Calculated properties

Compound  Symmetry  Case  Theory  Remark  Result
Co-Ni-Al compound Co<sub>5</sub>Ni<sub>2</sub>Al<sub>5</sub>  C2  neutral Co on the Al site (next to 8 Al, 2 Co and 2 Ni), 36-atom cell, from the pure elements  PET-OMat-S (machine-learned potential)  -  defect formation energy -0.5 eV
KPtF<sub>6</sub> (potassium hexafluoroplatinate(V))  R-3m  -  BLYP  -  density of states within about 0.4 eV of the Fermi level 0.874 states/eV per atom
GaAlAs2  P-3m1  (11-20) surface, 9.4 Å film  r2SCAN+rVV10+SOC  doubtful: the cell's symmetry or starting geometry may have kept it from a lower structure  work function 5.4 eV
B<sub>4</sub>PAs<sub>2</sub>Sb  R3m  -  r²SCAN  -  hole mass (harmonic mean over directions) 0.267 m_e
indium gallium antimonide (In<sub>3</sub>Ga<sub>5</sub>Sb<sub>8</sub>)  P-4m2  neutral In vacancy (site 1 of 2), 32-atom cell, from the pure elements  HSE06  doubtful: it includes the strain energy of another functional's geometry  defect formation energy 3.0 eV
Sc3Pd2NiSn3  P-62m  neutral Sc interstitial, 27-atom cell, from the pure elements  PBEsol  -  defect formation energy 3.3 eV
SbAsTe<sub>3</sub>  C2/m  two-dimensional (2D) nanosheet, 1 layer  r2SCAN+D3(BJ)  -  electron affinity 4.3 eV
Cu-Al compound Cu<sub>2</sub>Al  I4<sub>1</sub>/amd  (001) surface plane, 16.7 Å film  r²SCAN  -  mean distance to the nearest neighbour 2.557 Å; distance between the film's outermost nuclei 14.83 Å; shortest distance between two atoms 2.541 Å